Relaxed structures from a DFT study of these cases:
- an O vacancy near the interface of amorphous Al2O3 on amorphous InGaZn4O7
- an O vacancy with 2 N in place of 2 O beside it near the interface of amorphous Al2O3 on amorphous InGaZn4O7

They can include metastable forms and reference structures, such as a clean host or a free molecule. Learned potentials proposed many of the starting structures, and made any amorphous part.

A periodic cell (Al52Ga11In11N2O152Zn44, charge +6), relaxed in r2SCAN:
272
Lattice="11 0 0 0 11 0 0 0 25.5228" pbc="T T T"
Al 3.708 1.355 0.05
Zn 3.619 4.371 0.133
O 5.588 3.952 0.21
O 8.623 7.724 0.202
Zn 0.625 1.317 0.281
Al 10.744 4.563 0.392
Zn 5.153 8.674 0.429
Zn 2.282 7.032 0.477
Zn 10.559 7.906 0.517
Ga 6.706 0.485 0.558
O 7.054 9.711 0.612
In 7.609 5.795 0.736
O 3.271 8.873 0.809
Zn 8.66 2.324 1.444
O 6.062 7.191 1.429
O 3.021 5.596 1.454
O 3.966 1.925 1.702
O 10.455 1.559 1.844
O 7.789 3.973 2.105
O 0.935 7.608 2.104
O 6.912 1.364 2.153
O 10.883 4.455 2.184
In 7.774 8.43 2.162
In 5.752 3.184 2.295
Zn 4.515 6.51 2.366
Zn 1.382 5.679 2.587
O 8.737 6.588 2.602
Zn 2.421 8.921 2.64
Zn 10.688 10.879 2.756
Ga 3.081 0.968 3.028
O 9.57 9.332 2.987
O 1.683 10.705 2.975
Zn 0.355 2.755 3.195
O 4.918 4.87 3.31
Zn 10.517 7.648 3.5
O 3.843 7.901 3.589
In 8.974 4.793 3.659
O 6.99 9.575 3.688
Zn 6.345 0.581 3.84
O 4.418 10.96 3.777
O 2.171 2.395 3.862
O 5.445 2.478 4.402
O 1.984 5.447 4.445
Zn 5.268 8.973 4.422
In 3.477 3.839 4.599
Ga 8.691 10 4.634
O 10.217 3.345 4.746
O 10.324 0.163 4.786
Zn 5.76 5.775 4.811
O 1.003 8.412 4.797
O 9.983 6.337 5.046
Zn 2.659 7.273 5.011
Zn 1.134 10.368 4.993
O 7.575 5.005 5.271
O 7.697 0.433 5.36
O 6.386 7.404 5.538
Zn 4.324 0.584 5.633
In 0.402 4.84 5.719
Zn 9.41 1.578 5.858
Ga 8.159 6.862 5.863
O 8.952 8.662 5.9
O 2.452 0.251 6.132
In 6.444 3.265 6.144
O 4.651 4.673 6.064
O 5.003 9.773 6.199
In 10.855 8.017 6.516
Zn 1.411 1.671 6.743
O 1.797 3.567 6.683
O 3.32 7.709 6.758
Zn 6.63 10.759 6.85
O 5.421 1.458 7.039
O 8.191 2.462 7.13
Zn 5.369 8.106 7.17
Zn 2.913 9.608 7.288
O 0.581 6.187 7.406
O 10.717 1.444 7.585
O 0.903 9.358 7.636
O 8.598 6.766 7.7
Zn 4.61 5.074 7.932
Zn 2.397 6.791 8.101
O 6.167 3.985 8.234
O 6.738 9.557 8.367
Zn 4.16 1.246 8.474
Zn 9.677 2.824 8.473
Ga 1.89 3.801 8.517
O 5.498 6.727 8.522
Zn 0.055 10.79 8.545
Zn 6.933 2.245 8.656
Zn 7.197 5.607 8.702
Zn 10.13 5.691 8.694
O 3.837 10.362 8.893
O 2.559 2.161 9.022
In 8.318 8.411 9.038
O 3.037 5.117 9.104
O 8.724 4.462 9.213
O 0.312 4.009 9.414
O 9.463 10.088 9.625
O 2.413 7.744 9.77
O 5.616 1.428 9.871
Zn 5.647 10.235 9.903
O 10.206 7.165 10.023
O 8.57 2.034 10.106
Zn 5.481 7.301 10.344
O 1.065 10.837 10.302
O 7.44 7.063 10.426
Ga 0.901 7.259 10.554
In 2.837 9.65 10.592
Ga 8.492 0.307 10.698
In 1.968 1.648 10.926
Ga 8.355 3.756 10.877
Zn 3.426 5.22 11.046
O 4.707 8.871 11.187
Ga 5.374 2.509 11.273
Zn 0.28 4.414 11.33
Zn 10.656 9.794 11.253
O 7.029 10.453 11.257
O 6.622 3.866 11.445
O 3.737 3.349 11.701
Zn 8.912 6.886 11.671
O 9.466 4.943 11.816
O 1.53 5.884 11.846
O 3.24 0.361 11.918
O 4.854 6.135 11.993
O 0.93 8.473 12.007
O 0.591 2.643 12.138
O 9.653 0.221 12.181
O 9.139 8.569 12.601
Zn 6.434 5.331 12.735
Zn 7.458 9.502 12.829
Zn 4.652 7.903 12.866
O 5.531 1.625 13.047
Ga 10.105 1.765 12.962
Al 1.432 7.151 13.133
O 8.555 2.76 13.191
Al 3.963 0.73 13.443
Zn 4.335 3.418 13.617
Zn 9.254 4.701 13.743
O 2.918 7.804 13.747
Zn 10.518 9.028 13.769
O 7.856 6.053 13.859
O 6.203 8.335 14.036
Ga 7.034 2.185 14.064
Zn 1.385 2.795 14.088
O 3.144 2.08 14.291
O 6.095 3.891 14.358
O 0.03 4.308 14.37
O 0.215 7.178 14.396
O 4.104 10.224 14.379
O 7.039 10.724 14.411
O 10.958 1.523 14.539
O 1.123 9.95 14.475
Al 2.679 9.194 14.826
N 3.191 5.631 14.984
Al 7.232 7.242 15.053
Al 5.662 9.79 15.174
Al 0.237 0.091 15.452
O 9.632 10.32 15.603
Al 8.043 0.098 15.768
O 7.777 1.816 15.835
Al 10.453 7.188 15.942
N 3.318 5.999 16.009
O 8.744 7.809 16.005
Al 10.984 4.141 16.07
Al 6.199 4.445 16.061
O 6.203 6.211 16.141
O 1.556 3.256 16.368
O 2.831 8.657 16.435
O 5.488 0.13 16.543
O 4.856 3.314 16.592
O 6.09 8.684 16.558
O 10.28 5.632 16.742
O 7.779 4.212 16.831
O 0.709 0.449 17.042
O 10.107 2.96 17.027
Al 3.156 3.192 17.126
O 0.043 8.422 17.058
Al 9.369 9.274 17.123
Al 5.213 1.605 17.44
Al 8.272 2.572 17.426
O 7.852 10.389 17.381
Al 0.644 2.066 17.488
Al 8.77 5.393 17.692
Al 6.249 7.299 17.753
Al 1.723 8.761 17.764
O 3.44 1.624 17.882
Al 6.109 10.022 17.867
Al 3.366 6.149 18.05
O 2.958 4.498 18.25
O 6.579 2.366 18.32
O 4.997 6.301 18.533
O 7.728 6.559 18.457
O 2.221 7.245 18.603
O 9.648 9.631 18.846
O 2.178 10.085 18.842
O 9.131 1.812 18.888
O 0.968 2.806 19.036
O 5.841 8.691 19.006
O 5.2 0.226 19.136
Al 3.322 0.385 19.201
O 9.191 4.544 19.202
Al 10.255 3.143 19.468
Al 9.289 0.207 19.589
Al 5.967 3.087 19.817
Al 2.557 4.088 20.005
O 1.076 5.312 20.126
Al 10.041 8.548 20.142
O 4.142 3.053 20.195
O 6.574 4.695 20.157
O 0.752 8.451 20.249
Al 8.184 5.66 20.26
Al 5.262 5.854 20.266
Al 1.917 7.032 20.416
O 9.259 7.077 20.439
O 10.858 0.389 20.453
Al 1.292 10.169 20.537
Al 5.042 8.598 20.603
O 7.875 10.876 20.585
O 3.59 5.561 20.654
Al 6.198 0.31 20.792
O 2.616 0.4 20.826
O 3.316 8.298 20.981
O 6.123 2.021 21.189
O 10.502 3.107 21.205
O 5.93 7.155 21.213
Al 0.524 4.522 21.588
O 5.366 9.993 21.585
O 9.589 9.248 21.691
Al 10.849 1.48 21.905
Al 4.527 2.562 21.936
O 2.186 3.818 21.901
O 8.481 5.577 22.062
O 1.858 6.621 22.186
Al 9.088 7.337 22.241
Al 8.445 10.471 22.346
O 1.045 10.111 22.438
Al 2.491 0.32 22.647
O 9.293 1.124 22.612
Al 3.333 5.345 22.58
O 4.125 1.11 22.802
O 4.8 4.102 22.797
Al 3.032 8.068 22.805
O 1.244 1.662 22.992
O 7.688 8.004 23.009
O 6.91 0.279 23.053
O 10.794 4.89 23.117
O 4.279 6.819 23.151
Al 6.047 7.243 23.154
O 10.512 7.531 23.289
O 7.579 3.388 23.416
Al 8.953 4.619 23.448
Al 5.174 10.54 23.417
Al 10.702 9.336 23.47
O 3.357 9.823 23.488
Al 7.933 1.669 23.61
Al 0.865 6.385 23.758
Al 1.754 3.256 23.852
O 9.052 9.943 23.981
Al 6.092 4.244 24.054
O 2.324 5.04 24.075
O 5.802 8.857 24.114
O 6.659 5.887 24.194
O 2.013 7.854 24.272
Al 7.781 8.882 24.623
O 3.205 2.753 24.706
Al 2.197 9.583 25.047
O 5.117 0.385 25.124
O 0.516 3.155 25.167
O 9.112 4.686 25.216
O 0.382 9.534 25.161
O 8.056 1.483 25.321
O 2.251 0.354 25.439
O 0.4 6.144 25.494

A periodic cell (Al52Ga11In11N2O152Zn44, charge +4, net moment 2 μB), relaxed in r2SCAN:
272
Lattice="11 0 0 0 11 0 0 0 25.5228" pbc="T T T"
Al 3.663 1.344 0.068
Zn 3.576 4.372 0.105
O 5.555 3.954 0.213
O 8.579 7.721 0.176
Zn 0.59 1.32 0.265
Al 10.713 4.559 0.365
Zn 5.117 8.66 0.412
Ga 6.679 0.491 0.536
Zn 2.252 7.017 0.454
Zn 10.525 7.906 0.475
O 7.024 9.716 0.598
In 7.572 5.796 0.723
O 3.236 8.856 0.805
O 6.034 7.192 1.431
Zn 8.639 2.328 1.452
O 3.001 5.596 1.451
O 3.937 1.924 1.718
O 10.441 1.566 1.854
O 6.878 1.377 2.136
O 7.762 3.977 2.12
O 0.903 7.612 2.084
In 7.76 8.44 2.143
O 10.868 4.46 2.158
In 5.711 3.189 2.303
Zn 4.484 6.515 2.376
Zn 1.355 5.694 2.582
O 8.724 6.6 2.583
Zn 2.388 8.917 2.649
Zn 10.725 10.896 2.798
O 9.556 9.361 2.965
O 1.686 10.699 3.033
Ga 3.063 0.969 3.065
Zn 0.349 2.78 3.187
O 4.91 4.882 3.33
Zn 10.505 7.68 3.505
O 3.824 7.906 3.607
In 8.957 4.822 3.663
O 6.974 9.568 3.68
Zn 6.348 0.566 3.813
O 4.431 10.965 3.769
O 2.16 2.423 3.874
O 5.398 2.478 4.446
O 1.968 5.475 4.44
Zn 5.239 9.002 4.432
In 3.456 3.874 4.64
Ga 8.685 10.019 4.612
O 10.219 3.382 4.739
O 10.322 0.173 4.798
Zn 5.756 5.807 4.826
O 0.976 8.394 4.795
O 9.963 6.347 5.05
Zn 2.645 7.296 5.054
Zn 1.105 10.345 5.153
O 7.69 0.455 5.328
O 7.571 5.035 5.289
Zn 4.393 0.681 5.618
O 6.386 7.428 5.57
In 0.39 4.883 5.738
Zn 9.42 1.614 5.842
Ga 8.158 6.897 5.909
O 8.95 8.681 5.859
O 2.525 0.347 6.104
O 4.663 4.705 6.084
In 6.452 3.297 6.165
O 5.002 9.823 6.206
In 10.822 8.024 6.545
Zn 1.474 1.759 6.69
O 1.842 3.654 6.673
O 3.326 7.74 6.795
Zn 6.66 10.793 6.858
O 5.473 1.486 7.095
O 8.191 2.47 7.12
Zn 5.402 8.167 7.205
Zn 2.993 9.675 7.27
O 0.596 6.234 7.423
O 0.911 9.545 7.385
O 10.763 1.571 7.507
O 8.694 6.87 7.744
Zn 4.667 5.147 7.95
O 6.224 4.043 8.241
Zn 2.381 6.877 8.18
Zn 9.686 2.885 8.435
O 6.762 9.583 8.358
Zn 4.2 1.233 8.524
Ga 1.948 3.865 8.519
O 5.577 6.781 8.539
Zn 0.13 10.91 8.461
Zn 6.914 2.276 8.684
Zn 7.275 5.662 8.735
Zn 10.236 5.767 8.836
O 3.856 10.357 8.919
O 2.668 2.26 9.022
O 3.093 5.181 9.103
O 8.797 4.498 9.206
In 8.33 8.482 9.152
O 0.392 4.053 9.453
O 9.558 10.157 9.534
O 2.385 7.759 9.849
Zn 5.669 10.233 9.946
O 5.658 1.402 9.95
O 1.169 0.048 10.145
O 8.568 2.051 10.053
O 10.341 7.143 10.221
Zn 5.545 7.328 10.378
O 7.516 7.042 10.451
Ga 8.524 0.324 10.635
In 2.837 9.683 10.659
Ga 8.377 3.764 10.861
Ga 1.005 7.311 10.907
In 2.077 1.772 10.951
Zn 3.493 5.226 11.032
Zn 10.818 10.031 11.134
O 4.744 8.902 11.194
O 7.223 10.212 11.155
Ga 5.387 2.486 11.375
O 6.64 3.854 11.415
Zn 0.322 4.417 11.384
O 3.746 3.357 11.726
O 9.493 4.888 11.834
Zn 8.959 6.881 11.768
O 3.263 0.399 11.943
O 1.074 8.839 11.928
O 1.622 5.835 12.01
O 4.911 6.158 11.955
O 9.655 0.241 12.126
O 0.62 2.642 12.184
Zn 6.417 5.271 12.757
Zn 4.716 7.923 12.881
O 9.242 8.436 12.867
Zn 7.687 9.554 12.9
Ga 10.123 1.749 12.987
O 5.576 1.552 13.051
O 8.546 2.705 13.212
Al 3.986 0.741 13.484
Zn 10.948 8.787 13.571
Zn 4.116 3.662 13.741
Al 1.893 6.424 13.703
O 2.975 7.795 13.704
Zn 9.223 4.617 13.76
O 7.88 6.011 13.815
O 6.293 8.36 14.014
Ga 7.008 2.175 14.1
Zn 1.395 2.749 14.188
O 3.179 2.063 14.336
O 6.083 3.882 14.326
O 10.965 4.238 14.431
O 4.133 10.196 14.382
O 7.098 10.755 14.426
O 10.976 1.443 14.544
O 0.444 7.017 14.511
N 3.017 5.179 14.636
O 1.194 9.893 14.592
Al 2.743 9.107 14.851
Al 7.317 7.236 14.988
Al 5.71 9.793 15.139
Al 0.234 0.024 15.496
O 9.615 10.359 15.713
Al 8.045 0.124 15.837
O 7.779 1.839 15.879
N 3.207 5.371 15.873
Al 6.185 4.485 16.015
Al 10.498 7.18 15.953
O 8.777 7.787 16.009
Al 10.968 4.138 16.14
O 6.277 6.248 16.088
O 1.514 3.214 16.387
O 2.88 8.486 16.448
O 5.49 0.166 16.518
O 6.054 8.721 16.546
O 4.913 3.304 16.567
O 7.754 4.219 16.827
O 10.257 5.639 16.781
Al 3.176 3.344 17.017
O 0.715 0.443 17.077
O 0.055 8.424 17.068
Al 9.359 9.253 17.127
O 10.122 2.985 17.179
Al 5.182 1.652 17.386
O 7.813 10.39 17.437
Al 0.719 2.053 17.535
Al 8.222 2.592 17.477
Al 3.285 6.144 17.638
Al 8.717 5.421 17.688
Al 6.187 7.309 17.691
O 3.413 1.7 17.836
Al 1.748 8.687 17.763
Al 6.061 10.036 17.848
O 6.536 2.359 18.344
O 2.973 4.514 18.277
O 4.879 6.331 18.393
O 7.651 6.565 18.465
O 2.212 7.146 18.549
O 2.204 10.055 18.801
O 9.063 1.798 18.927
O 9.616 9.592 18.852
O 5.796 8.7 18.987
O 5.148 0.224 19.121
Al 3.283 0.429 19.139
O 0.984 2.794 19.097
O 9.112 4.548 19.203
Al 10.22 3.152 19.401
Al 9.243 0.176 19.567
Al 5.894 3.087 19.815
Al 2.507 4.069 19.947
O 6.466 4.714 20.113
O 1.024 5.283 20.115
Al 5.147 5.888 20.118
Al 10.04 8.513 20.133
O 4.082 3.022 20.217
Al 8.086 5.673 20.235
O 0.753 8.408 20.189
Al 1.938 6.956 20.349
O 10.829 0.346 20.429
O 9.216 7.062 20.431
Al 1.294 10.127 20.482
Al 5.002 8.608 20.573
O 7.833 10.849 20.587
Al 6.149 0.304 20.729
O 3.536 5.541 20.679
O 2.584 0.392 20.782
O 3.283 8.299 20.958
O 6.086 2.006 21.184
O 10.442 3.091 21.166
O 5.86 7.135 21.154
Al 0.472 4.49 21.562
O 5.342 9.996 21.576
O 9.579 9.231 21.682
Al 10.809 1.469 21.851
Al 4.49 2.546 21.935
O 2.124 3.802 21.926
O 8.404 5.57 22.05
O 1.818 6.623 22.162
Al 9.043 7.32 22.221
Al 8.405 10.453 22.328
O 1.047 10.047 22.393
Al 2.457 0.294 22.596
O 9.266 1.105 22.596
Al 3.299 5.336 22.556
O 4.079 1.095 22.797
O 4.751 4.071 22.823
Al 2.975 8.061 22.769
O 1.198 1.617 22.968
O 7.635 8.005 22.965
O 6.886 0.263 23.09
O 10.741 4.885 23.09
O 4.234 6.82 23.139
Al 5.997 7.227 23.106
O 10.463 7.509 23.28
O 7.545 3.373 23.418
Al 8.91 4.614 23.424
Al 10.67 9.317 23.422
Al 5.141 10.541 23.403
O 3.326 9.817 23.486
Al 7.916 1.654 23.605
Al 0.832 6.374 23.727
Al 1.721 3.239 23.808
Al 6.055 4.236 24.048
O 9.019 9.92 23.96
O 2.292 5.036 24.069
O 5.771 8.847 24.105
O 6.611 5.886 24.18
O 1.977 7.844 24.257
Al 7.729 8.877 24.592
O 3.142 2.733 24.722
Al 2.166 9.573 25.033
O 5.078 0.388 25.125
O 0.465 3.146 25.125
O 0.348 9.53 25.12
O 9.073 4.689 25.2
O 8.048 1.484 25.323
O 2.213 0.333 25.488
O 0.366 6.14 25.47

A periodic cell (Al52Ga11In11N2O152Zn44, charge +5, net moment 1 μB), relaxed in r2SCAN:
272
Lattice="11 0 0 0 11 0 0 0 25.5228" pbc="T T T"
Al 3.695 1.348 0.052
Zn 3.608 4.377 0.115
O 5.582 3.957 0.206
O 8.604 7.719 0.186
Zn 0.617 1.321 0.269
Al 10.734 4.562 0.376
Zn 5.138 8.663 0.412
Ga 6.698 0.484 0.548
Zn 2.27 7.022 0.461
Zn 10.545 7.902 0.49
O 7.044 9.71 0.603
In 7.592 5.792 0.723
O 3.257 8.863 0.804
Zn 8.655 2.321 1.445
O 6.05 7.189 1.425
O 3.013 5.595 1.451
O 3.967 1.913 1.705
O 10.453 1.558 1.845
O 6.904 1.364 2.147
O 7.782 3.971 2.105
O 0.92 7.605 2.095
O 10.876 4.455 2.169
In 7.766 8.432 2.151
In 5.741 3.183 2.293
Zn 4.503 6.511 2.368
Zn 1.372 5.682 2.584
O 8.73 6.591 2.593
Zn 2.404 8.916 2.639
Zn 10.699 10.885 2.777
Ga 3.075 0.965 3.037
O 9.56 9.342 2.983
O 1.682 10.7 3.002
Zn 0.35 2.764 3.192
O 4.915 4.871 3.313
Zn 10.509 7.657 3.499
O 3.833 7.902 3.593
In 8.968 4.801 3.658
O 6.98 9.57 3.685
Zn 6.343 0.578 3.834
O 2.17 2.409 3.847
O 4.42 10.963 3.784
O 5.437 2.477 4.416
O 1.975 5.452 4.446
Zn 5.253 8.984 4.429
In 3.47 3.845 4.606
Ga 8.681 10.002 4.63
O 10.216 3.355 4.744
O 10.317 0.163 4.8
Zn 5.755 5.78 4.816
O 0.993 8.408 4.793
O 9.975 6.336 5.045
Zn 2.652 7.279 5.024
Zn 1.124 10.364 5.054
O 7.571 5.01 5.275
O 7.687 0.434 5.358
O 6.382 7.408 5.547
Zn 4.338 0.619 5.637
In 0.397 4.845 5.73
Zn 9.409 1.572 5.879
Ga 8.156 6.867 5.875
O 8.948 8.663 5.888
O 2.471 0.289 6.131
O 4.646 4.68 6.067
In 6.445 3.268 6.157
O 4.992 9.789 6.208
In 10.845 8.021 6.522
O 1.795 3.58 6.701
Zn 1.419 1.677 6.788
O 3.32 7.717 6.769
Zn 6.626 10.776 6.864
O 5.42 1.47 7.071
O 8.182 2.454 7.142
Zn 5.378 8.124 7.183
Zn 2.941 9.632 7.294
O 0.578 6.203 7.41
O 0.906 9.434 7.541
O 10.719 1.454 7.609
O 8.616 6.79 7.712
Zn 4.617 5.096 7.934
Zn 2.389 6.809 8.119
O 6.177 4.007 8.227
O 6.732 9.562 8.367
Zn 4.164 1.26 8.519
Zn 9.669 2.837 8.479
Ga 1.894 3.815 8.539
O 5.513 6.741 8.529
Zn 0.078 10.794 8.575
Zn 6.914 2.27 8.695
Zn 7.212 5.622 8.718
Zn 10.146 5.713 8.735
O 3.829 10.374 8.921
O 2.539 2.162 9.043
O 3.049 5.13 9.11
In 8.313 8.429 9.068
O 8.732 4.472 9.222
O 0.319 4.038 9.431
O 9.488 10.09 9.618
O 2.371 7.779 9.767
O 5.603 1.452 9.923
Zn 5.648 10.249 9.922
O 8.56 2.045 10.097
O 10.229 7.178 10.065
O 1.067 10.815 10.342
O 7.46 7.064 10.437
Zn 5.498 7.3 10.359
Ga 0.919 7.245 10.636
In 2.848 9.649 10.641
Ga 8.516 0.318 10.686
Ga 8.358 3.763 10.892
In 1.974 1.641 10.962
Zn 3.451 5.204 11.057
O 4.723 8.876 11.19
O 7.084 10.398 11.222
Zn 10.649 9.754 11.286
Ga 5.364 2.512 11.364
O 6.623 3.875 11.442
Zn 0.297 4.405 11.36
Zn 8.911 6.886 11.714
O 3.729 3.361 11.753
O 9.482 4.938 11.822
O 1.575 5.856 11.869
O 3.258 0.374 11.952
O 4.877 6.149 11.978
O 0.989 8.436 12.09
O 9.664 0.242 12.163
O 0.592 2.638 12.161
O 9.219 8.596 12.597
Zn 6.421 5.31 12.765
Zn 7.536 9.541 12.85
Zn 4.702 7.911 12.882
Ga 10.1 1.766 12.988
O 5.565 1.602 13.067
O 8.549 2.763 13.196
Al 1.546 7.065 13.223
Al 3.986 0.776 13.479
Zn 4.158 3.66 13.734
Zn 9.244 4.691 13.753
O 7.889 6.089 13.813
O 2.997 7.825 13.776
Zn 10.645 8.968 13.762
O 6.26 8.362 14.02
Ga 7.015 2.224 14.086
Zn 1.382 2.78 14.13
O 3.156 2.102 14.324
O 6.098 3.916 14.354
O 10.99 4.27 14.399
O 0.273 7.135 14.433
O 4.137 10.249 14.398
O 7.086 10.735 14.418
O 1.175 9.934 14.538
O 10.964 1.492 14.551
N 3.121 5.295 14.755
Al 2.744 9.185 14.87
Al 7.274 7.259 15.036
Al 5.702 9.811 15.162
Al 0.256 0.074 15.482
O 9.648 10.325 15.627
Al 8.072 0.119 15.783
O 7.796 1.834 15.846
N 3.313 5.66 15.846
Al 10.486 7.182 15.966
O 8.777 7.81 16.005
Al 10.987 4.147 16.102
Al 6.182 4.471 16.055
O 6.257 6.235 16.115
O 1.546 3.237 16.378
O 5.515 0.146 16.539
O 2.898 8.635 16.478
O 6.116 8.705 16.543
O 4.894 3.286 16.59
O 7.763 4.216 16.836
O 10.274 5.636 16.77
O 0.7 0.453 17.076
O 10.115 2.981 17.09
Al 3.177 3.223 17.088
O 0.068 8.429 17.065
Al 9.385 9.274 17.123
Al 5.217 1.617 17.431
Al 8.259 2.583 17.448
O 7.868 10.405 17.396
Al 0.669 2.072 17.512
Al 8.745 5.403 17.694
Al 3.323 6.166 17.728
Al 6.225 7.308 17.72
Al 1.753 8.729 17.778
O 3.438 1.64 17.866
Al 6.121 10.032 17.856
O 2.968 4.52 18.221
O 6.579 2.359 18.34
O 4.918 6.332 18.433
O 7.693 6.562 18.461
O 2.232 7.187 18.559
O 9.646 9.613 18.85
O 2.193 10.076 18.836
O 9.12 1.808 18.904
O 5.837 8.7 18.989
O 5.192 0.228 19.131
O 0.98 2.815 19.061
Al 3.318 0.398 19.181
O 9.153 4.548 19.208
Al 10.244 3.157 19.447
Al 9.285 0.195 19.579
Al 5.939 3.095 19.813
Al 2.54 4.101 19.947
O 6.515 4.718 20.119
O 1.057 5.297 20.113
Al 10.057 8.528 20.136
O 4.116 3.048 20.186
Al 8.131 5.675 20.246
Al 5.194 5.884 20.159
O 0.769 8.424 20.213
O 10.858 0.369 20.447
Al 1.955 6.986 20.366
O 9.241 7.074 20.432
Al 1.304 10.146 20.516
Al 5.034 8.608 20.58
O 7.868 10.869 20.582
O 3.563 5.554 20.663
Al 6.188 0.316 20.768
O 2.613 0.398 20.812
O 3.312 8.301 20.961
O 6.103 2.023 21.185
O 10.484 3.102 21.193
O 5.9 7.144 21.166
Al 0.517 4.508 21.573
O 5.363 9.997 21.576
O 9.599 9.242 21.684
Al 10.84 1.477 21.882
Al 4.5 2.561 21.925
O 2.171 3.809 21.91
O 8.448 5.574 22.052
O 1.846 6.623 22.166
Al 9.074 7.328 22.228
Al 8.437 10.462 22.334
O 1.057 10.076 22.419
Al 2.484 0.309 22.627
O 9.29 1.115 22.606
Al 3.326 5.34 22.561
O 4.11 1.109 22.8
O 4.78 4.087 22.806
Al 3.01 8.065 22.778
O 1.23 1.64 22.984
O 7.667 8.006 22.977
O 6.905 0.274 23.059
O 10.779 4.89 23.098
O 4.264 6.822 23.136
Al 6.029 7.234 23.118
O 10.493 7.52 23.283
O 7.572 3.381 23.412
Al 8.943 4.616 23.429
Al 10.692 9.325 23.444
Al 5.166 10.541 23.405
O 3.353 9.819 23.484
Al 7.931 1.662 23.605
Al 0.858 6.38 23.736
Al 1.747 3.251 23.828
Al 6.081 4.24 24.042
O 9.04 9.929 23.968
O 2.318 5.041 24.067
O 5.796 8.851 24.104
O 6.64 5.888 24.179
O 2.003 7.849 24.258
Al 7.759 8.876 24.602
O 3.18 2.746 24.717
Al 2.188 9.575 25.035
O 5.107 0.384 25.119
O 0.498 3.152 25.143
O 0.371 9.528 25.14
O 9.099 4.689 25.202
O 8.053 1.481 25.319
O 2.24 0.342 25.457
O 0.391 6.141 25.477
